## LaNi2Si3 (space group P6/mmm)
PET-OMat-S (machine-learned potential) results
shear modulus (Hill average): 54.86 GPa
Young's modulus (Hill average): 142.8 GPa
elastic constant C11: 181.2 GPa
elastic constant C12: 100.3 GPa
elastic constant C13: 68.85 GPa
elastic constant C33: 244.8 GPa

## Ga4InP4As (space group R3m)
PET-MAD-S 1.6 (machine-learned potential) results
shear modulus (Hill average): 42.53 GPa
Young's modulus (Hill average): 106.5 GPa
elastic constant C11: 135.1 GPa
elastic constant C12: 42.79 GPa
elastic constant C13: 34.47 GPa
elastic constant C33: 150.9 GPa

## CoFePt2Ni4 (space group Pmmm)
PET-OMat-S (machine-learned potential) results
shear modulus (Hill average): 94.84 GPa
Young's modulus (Hill average): 237.9 GPa
Poisson's ratio (Hill average): 0.255
longitudinal speed of sound in a polycrystal: 4.799 km/s
transverse speed of sound in a polycrystal: 2.754 km/s
elastic Debye temperature: 394.8 K

## Fe5Mn3Pt2 (space group R-3m)
PET-OMat-S (machine-learned potential) results
shear modulus (Hill average): 32.40 GPa
Young's modulus (Hill average): 88.25 GPa
elastic constant C11: 231.6 GPa
elastic constant C12: 103.9 GPa
elastic constant C13: 25.80 GPa
elastic constant C33: 202.3 GPa

## TaNb2C3 (space group Immm)
MACE-MPA-0 (machine-learned potential) results
shear modulus (Hill average): 193.4 GPa
Young's modulus (Hill average): 490.2 GPa
Poisson's ratio (Hill average): 0.268
longitudinal speed of sound in a polycrystal: 7.877 km/s
transverse speed of sound in a polycrystal: 4.438 km/s
elastic Debye temperature: 654.0 K

## 6H-zinc(II) sulfide
PET-OMat-S (machine-learned potential) results
shear modulus (Hill average): 34.49 GPa
Young's modulus (Hill average): 88.94 GPa
elastic constant C11: 119.1 GPa
elastic constant C12: 53.05 GPa
elastic constant C13: 38.56 GPa
elastic constant C33: 134.8 GPa
experimental value: ZnS (cubic, F-43m): shear modulus 31.5 GPa; ZnS (phase not stated): Young's modulus 74.5 GPa (FLIR grade)

## MoRu (space group P4/mmm)
PET-OMat-S (machine-learned potential) results
shear modulus (Hill average): 103.0 GPa
Young's modulus (Hill average): 273.1 GPa
elastic constant C11: 433.4 GPa
elastic constant C12: 115.3 GPa
elastic constant C13: 223.5 GPa
elastic constant C33: 358.9 GPa

## RuCuAl4 (space group P4/mmm)
PET-OMat-S (machine-learned potential) results
shear modulus (Hill average): 50.64 GPa
Young's modulus (Hill average): 130.7 GPa
elastic constant C11: 191.1 GPa
elastic constant C12: 32.65 GPa
elastic constant C13: 63.27 GPa
elastic constant C33: 255.4 GPa

## HfZrGe2 (space group Pmmn)
MACE-MPA-0 (machine-learned potential) results
remark: doubtful
shear modulus (Hill average): 47.56 GPa
Young's modulus (Hill average): 127.5 GPa
highest zone-centre vibration of the computed cell: 217.7 cm⁻¹
Poisson's ratio (Hill average): 0.341
longitudinal speed of sound in a polycrystal: 4.660 km/s
transverse speed of sound in a polycrystal: 2.290 km/s

## ScRuB (space group P-62m)
PET-MAD-S 1.6 (machine-learned potential) results
shear modulus (Hill average): 96.24 GPa
Young's modulus (Hill average): 245.0 GPa
elastic constant C11: 285.4 GPa
elastic constant C12: 149.8 GPa
elastic constant C13: 93.36 GPa
elastic constant C33: 376.9 GPa

## Ba3CaAs2O (space group P4/mmm)
MACE-MPA-0 (machine-learned potential) results
shear modulus (Hill average): 10.94 GPa
Young's modulus (Hill average): 29.01 GPa
elastic constant C11: 40.91 GPa
elastic constant C12: 16.32 GPa
elastic constant C13: 13.93 GPa
elastic constant C33: 93.69 GPa

## Ti3GeO8 (space group P2/m)
DFT-PBE results
shear modulus (Hill average): 112.2 GPa
Young's modulus (Hill average): 284.9 GPa
Poisson's ratio (Hill average): 0.270
longitudinal speed of sound in a polycrystal: 8.832 km/s
transverse speed of sound in a polycrystal: 4.959 km/s